rev-vdW-DF2//r2SCAN+rVV10 gives the etch step COF2(g) → COF (on 2 Si) + F (on 1 Si) (COF2 breaking its C-F bond) on clean silicon (100) surface with buckled Si-Si dimers and p(2×2) periodicity (1.18 nm^2 surface supercell) (remark: not checked against measurements; the path starts from an adduct; the saddle covers only a later part of the step; the saddle covers only part of the step) an Eb,rev of 1.81 eV.

harmonic transition-state theory on rev-vdW-DF2 predicts that the AlH(CH3)2* → AlH(CH3)* + CH3* step on a mixed Al/Ni-terminated NiAl(110) slab carrying 2.4 co-adsorbed acac per nm² (1.64 nm² cell, acac: acetylacetonate) (remark: this method missed its lab check on clean surfaces' barriers; an adsorbed state may be short-lived) has a log10 of the forward rate constant in s⁻¹ at 200 °C of 8.2, a log10 of the forward rate constant in s⁻¹ at 300 °C of 8.9 and a log10 of the forward rate constant in s⁻¹ at 400 °C of 9.4.

ωB97M-V/C-PCM//B3LYP-D4 predicts that water-induced Si–O bond rupture facilitated by aqueous H3PO4 in the organosilicate low-k model compound Si(CH3)3-OH (associative pathway, 3 additional explicit waters, etchant concentration 1 mol/L) (remark: this method missed its lab check; in ωB97M-V/SMD it lies below a neighboring minimum, so is no barrier from that side) has a Gibbs free energy of TS2 (Si–O bond cleavage with H transfer) relative to the separated reactants at 25 °C of 81.9 kJ mol⁻¹.

harmonic transition-state theory on r2SCAN+rVV10//rev-vdW-DF2 gives CH3C(CH)O* → CH2C(CH)O* + H* on Al/Cu-terminated η2-CuAl(001) (axes b < c < a) (remark: the same calculation in rev-vdW-DF2 missed its lab check on barriers) a log10 of the forward rate constant in s⁻¹ at 200 °C of -1.9, a log10 of the forward rate constant in s⁻¹ at 300 °C of 0.5, a log10 of the forward rate constant in s⁻¹ at 400 °C of 2.2 and a log10 of the backward rate constant in site⁻¹ s⁻¹ at 300 °C and unit coverages of 3.0.

ωB97M-V/SMD//B3LYP-D4 gives the first transition state in the aqueous cleavage of the Si-N bond of SiF3-NHBH2 (a cluster model of SiBN) by H3PO4 (3 further explicit waters, etchant at 1 mol/L, associative path; at this point: Si-O forms) a Si-N WBO (bond to leaving group) of 0.75, a central Si atomic charge (IAO) of 2.04 e, a charge of the departing N atom in the intrinsic atomic orbital basis of -0.98 e and a Si-O Wiberg bond order (forming bond) of 0.21.

DFT-r2SCAN gives an O atom (bonded to 2 Ga and 1 Zn; 4.00 Å from the defect) at an O vacancy (charge 0; the missing O was bonded to 2 Ga and 1 Zn; nearest metals Zn at 1.5 Å, Ga at 1.9 Å, Ga at 2.4 Å, Ga at 2.9 Å and Zn at 3.2 Å) in amorphous Ga-Zn oxide (Ga:Zn = 1:2) (remark: such values missed their lab check; a learned potential made the glass; includes a lasting rearrangement of the glass) a ¹⁷O quadrupole coupling constant (C_Q) of 5.12 MHz and an asymmetry parameter η of the electric field gradient tensor of 0.51.

rev-vdW-DF2 predicts that breakdown of W(CH3)Br4 already adsorbed on tungsten (110) into WBr4* and CH3* (remark: this method puts whole depositions too far uphill) has a reaction energy with each species adsorbed separately of -0.91 eV.

DFT-r2SCAN gives Ti diffusion along the Σ5 (001) twist grain boundary in bcc Mo (remark: this method missed its lab check) a substitutional Ti energy relative to the most stable Ti site there of 0.00 eV, a relative energy of the substitutional Ti–vacancy pair on Mo sites, referenced to the most stable Ti state there of 1.33 eV and an energy of interstitial or interstitialcy Ti above the most favourable Ti configuration there of 1.97 eV.

DFT-HSE06 gives interstitial N in zinc-blende ZnS in F-43m (remark: a lower state may be missing; this method missed its lab check) a highest stable defect charge state of 1 e and a lowest value of q among the stable charge states of -1 e.

HSE06-D3(BJ)//r2SCAN+rVV10 gives the etch step (*O)3Si(OH) + HF(g) + NH3(g) → (*O)3SiF + H2O(g) + NH3(g) (HF replacing OH, with NH3 as the proton's relay) on SiO2 (amorphous, free surface OH: 1.4 nm⁻²) (four-coordinate Si site, Si-O = 1.62/1.63/1.65/1.66 Å in the initial state, 1.62 Å bond dissociates, 1.45 nm² periodic cell) (remark: not checked against measurements; one patch of a glass that a learned potential made; one site of one small amorphous model; the surface is metastable, as it has a lower form) an E_coads (both molecules before reaction, negative when bound) of -1.43 eV, a reaction energy ΔEr (free reactants → free products) of -0.36 eV, an adsorbed product complex energy with respect to the isolated reactants of -0.81 eV and an energy required to desorb both gaseous products of 0.45 eV.

RPBE-D3(0) on r2SCAN+rVV10 geometries gives one P atom on free-standing monolayer 1H-WSe2 with two Se vacancies, one in each face and as close as they can be (at the transition state for passing through) (remark: bonds of the sheet break open) a net spin moment of 1 μ_B.

DFT-r2SCAN gives an O atom (bonded to 4 Zn; 3.04 Å from the defect) at interstitial H (charge -1; as H on metal; nearest metals Zn at 1.7 Å, Zn at 1.7 Å, Ga at 2.9 Å, Zn at 3.2 Å and Zn at 3.2 Å) in amorphous Ga-Zn oxide (Ga:Zn = 1:5) (remark: not checked against measurements; a learned potential made the glass; usually not the lowest form at this charge; without the cell's charged background, about 0.2 eV higher per unit of positive charge; with the core hole its sign may differ) an O 1s BE shift (initial state only) vs. mean O BE of the defect-free film of -0.05 eV and an initial-state chemical shift of the O 1s XPS binding energy from the same atom's defect-free value of -0.18 eV.

r2SCAN on HSE06 geometries predicts that Ti on Hf's site next to interstitial H in HfO2 in Pca21 (charge -2, spin 1/2, about C1 symmetry, nucleus: Hf with 7 O at 2.05 to 2.22 Å, 3.4 Å from the atom with the most spin) (remark: hardly checked against measurements for such a metal; the electron may be partly the host's own; the isotropic part lacks core polarization) has a Hf-177 isotropic HFCC of 6.20 MHz and a dipolar ¹⁷⁷Hf hyperfine coupling constant T (A∥ = a_iso + 2T) of -0.14 MHz.

DFT-r2SCAN gives an O atom (bonded to 2 In and 1 Ga; 3.92 Å from the defect) at an O vacancy holding two H (charge +2; as one H on metal and a hydroxyl; the missing O was bonded to 3 Ga; nearest metals Ga at 1.9 Å, Ga at 2.0 Å, Ga at 2.4 Å, In at 3.3 Å and Ga at 3.3 Å) in amorphous InGaO_x (In/Ga = 1/1) (remark: not checked against measurements; a learned potential made the glass; without the cell's charged background, about 0.2 eV higher per unit of positive charge; with the core hole its sign may differ) an O 1s BE shift (initial state only) vs. mean O BE of the defect-free film of -0.22 eV and an initial-state chemical shift of the O 1s XPS binding energy from the same atom's defect-free value of 0.02 eV.

harmonic transition-state theory on r2SCAN+rVV10//rev-vdW-DF2 gives breakdown of Al(CH3)2F already adsorbed on platinum (111) into Al(CH3)F* and CH3* (remark: the same calculation in rev-vdW-DF2 missed its lab check on barriers; a bond is so stretched that an adsorbate may be little more than its pieces; further bonds break past the saddle) a log10 of the forward rate constant in s⁻¹ at 200 °C of 11.6, a log10 of the forward rate constant in s⁻¹ at 300 °C of 11.8, a log10 of the forward rate constant in s⁻¹ at 400 °C of 11.9 and a log10 of the backward rate constant in site⁻¹ s⁻¹ at 300 °C and unit coverages of 7.3.

LC-ωPBE-D3(BJ)/SMD//B3LYP-D4 gives the aqueous cleavage of the Si-O bond of Si(OH)3-OH by water (helped by acetic acid) (associative pathway, 3 additional explicit waters, etchant concentration 1 mol/L) (remark: this method missed its lab check; the change with temperature is unreliable) a log10 of the per-bond transition state theory rate in s⁻¹ at 80 °C in 1 M etchant of 1.4.

PBE0-D3(BJ)//ωB97X-D3(BJ) gives the gas-phase dissociative ionization e⁻ + BCpMe2 → BMe2 + Cp⁺ + 2 e⁻ (remark: not checked against measurements) a minimum energy thermochemically required for the reaction at 0 K of 11.78 eV.

HSE06 ΔSCF on r2SCAN geometries gives the B_Al–Ge_Al complex in w-aluminum nitride (charge +1, atom: Ge with 4 N at 1.86 to 1.91 Å, part of the defect) (remark: such values missed their lab check) a Ge 2p core-level binding energy shift relative to substitutional Ge on the Al site in charge state +1 of -0.06 eV.

ωB97X-D3(BJ) predicts that the homogeneous gas-phase protolytic reaction between RhF5I and HI producing RhF4I2 and HF (remark: spin-contaminated; a ground state's spin is unsure) has a TS entropy relative to separated reactants at 298 K and 1 bar, quartet path of -128.6 J/(mol K) and a ΔZPE‡, quartet, vs. separated reactants of -0.1 kJ mol⁻¹.

RPBE//r2SCAN+rVV10 gives the removal of one surface atom as GaBr3(g) on initially clean GaAs(110) after adsorption of 3.0 Br atoms per nm² (1.35 nm^2 surface supercell) (remark: not checked against measurements; a rebuilt layer, which a real surface needn't reach; an upper bound) a lowest removal energy found among the sites, with any ligands supplied by the surface of 2.61 eV.

DFT-HSE06 predicts that chlorine incorporated in place of oxygen in an amorphous oxide of In, Ga and Zn in the atomic ratio 3:2:1 (first shell of the O site before the defect is introduced: Ga at 1.97 Å, In at 2.12, 2.19 and 2.22 Å) (remark: a learned potential made the glass; not checked against measurements; one site in one model) has a Fermi level, counted upwards from the conduction band minimum, at which the ion takes two electrons and parts into a neutral O vacancy and a distant ion (charge +1) of 0.25 eV.

binary-encounter-Bethe (BEB) theory on G0W0 levels//ωB97X-D3(BJ) gives gaseous VBr3 (name: vanadium tribromide) (remark: not checked against measurements) a maximum total electron-impact ionization cross section of 15.9 Å² and a peak position of the electron-impact ionization cross section of 65 eV.

HISS predicts that P_Si + H near the 4H-SiC/SiO2 interface (polar faces) (at a depth of 3.2 Å in 4H-SiC, measured from interface 1 between its Si face (0001) and SiO2) (remark: one site in one model; a metastable level in HSE06; the passivant doesn't stay bonded at the defect; the same calculation in HSE06 missed its lab check) has a position of the +2/+1 charge transition level relative to the valence-band maximum of 4H-SiC of 1.70 eV.

ωB97M-V//ωB97X-D3(BJ) gives the gas-phase dissociation SbH(NEtMe)2⁺ → Sb(NEtMe)2 + H⁺ (remark: not checked against measurements) a D(0 K) of 9.04 eV.

DFT-r2SCAN predicts that Ga_As near the HfO2/GaAs(110) interface (IF 1, upper (110) GaAs face against HfO2, depth 3.1 Å in GaAs, NN: 4 Ga) (remark: one site in one model; a metastable level in HSE06; the same calculation in HSE06 missed its lab check) has a (0/-1) charge transition level above the VBM of GaAs of 0.50 eV and a (-1/-2) charge transition level above the VBM of GaAs of 0.37 eV.

DFT-r2SCAN gives the Y_Zr–H_i complex in ordered Hf0.5Zr0.5O2 in Pc (net magnetization 0 μB (q = 0), 1 μB (q = -1)) (remark: one charge is never the lowest (negative U); one charge would lose its carrier to a band) a mass-weighted structural difference ΔQ = (Σ mi ΔR_i²)^½ between charge states 0 and -1 of 1.95 amu^½ Å and a largest single-atom relaxation between charge states 0 and -1 of 0.47 Å.

DFT-PBEsol predicts that Sn diffusion along the coincidence interface of Rh(111) with Si-terminated 3C-SiC(111) (matched at 4:3 surface cells, rotated by 30°, SiC strained by 0.7% and 0.7%) (remark: the same calculation in r2SCAN missed its lab check; an idealized interface) has an energy barrier for migration along [-101] of the pair formed by Sn on a Rh site and a Rh vacancy of 1.93 eV and an energy barrier for migration along [1-21] of the pair formed by Sn on a Rh site and a Rh vacancy of 1.93 eV.

HSE06 on r2SCAN geometries predicts that an O atom (neighbours Zn at 1.95 Å (which has 4 O), In at 2.17 Å (3 O), In at 2.19 Å (5 O), In at 2.25 Å (5 O); 2.82 Å from the defect) at an O vacancy holding one H (charge 0; as H on metal; the missing O was bonded to 4 In; nearest metals In at 2.2 Å, In at 2.3 Å, In at 2.6 Å, In at 2.7 Å and Ga at 3.6 Å) in reduced-density amorphous InGaZnO4 (ρ = 5.53 g cm⁻³) (remark: not checked against measurements; a learned potential made the glass; this form is never the stable one in HSE06) has a ¹⁷O isotropic hyperfine coupling constant of -96.0 MHz, a smallest-magnitude principal component of the oxygen-17 hyperfine interaction of -77.0 MHz, a ¹⁷O hyperfine principal value (intermediate in magnitude) of -77.0 MHz and a largest-magnitude principal value of the ¹⁷O hyperfine tensor of -133 MHz.

r2SCAN+rVV10 gives γ-InSe (R3m) with As on 3.12% of the Se sites (5.3×10²⁰ cm⁻³) (bulk layered crystal, periodic array of neutral dopants, site beside 3 In (in its layer's lower half, along z), at the undoped r2SCAN+rVV10 lattice, site symmetry 3m) (remark: not checked against measurements; another form is close in energy, and other methods may prefer it) a relative change in lattice parameter per unit dopant concentration of -2.49 Å³ and a calculated ΔEg from dopant-induced strain only of -0.113 eV.

HSE06-D3(BJ)//r2SCAN+rVV10 predicts that the reaction O-H* + HfCl4 → O-HfCl3* + HCl (first ligand exchange) on hydroxylated monoclinic ZrO2(001) with 7.5 bridging OH/nm² (periodic surface cell, 1.07 nm²) (remark: r2SCAN+rVV10 missed its lab check on barriers; a higher saddle may lie on the way; a lower path may exist; the saddle covers only a later part of the step; the saddle covers only part of the step) has an activation energy of the reverse reaction starting from the adsorbed products of 0.62 eV.

PBEsol with a finer k-mesh on r2SCAN+rVV10 geometries predicts that a shorted capacitor of polar (Pca21) ZrO2 (111) between Ru(0001) electrodes (6 cation planes thick, hcp Ru strained to fit the film, abrupt single-domain model, polarization counted from cubic fluorite, with 1/2 F added for each outermost cation at its top interface, polarized away from the top interface) (remark: the same calculation in HSE06 missed its lab check) has an electron Schottky barrier height with polarization pointing away from the interface of 1.45 eV, an n-type Schottky barrier with polarisation pointing towards the interface of 1.62 eV, a p-type SBH (polarization away from the interface) of 2.40 eV and a hole barrier height for polarization directed toward the interface of 2.23 eV.

r2SCAN+rVV10//rev-vdW-DF2 predicts that Hf(NH3)Cl3* → HfCl3* + NH3* on Hf/N-terminated HfN(100) (remark: the same calculation in rev-vdW-DF2 missed its lab check) has a reaction barrier measured from the adsorbed reactant of 0.61 eV.